First-principles data

compound; symmetry; method; net magnetic moment μ [μB/atom]
orthorhombic Tl5KS3; Pnma; r2SCAN+rVV10; 0.0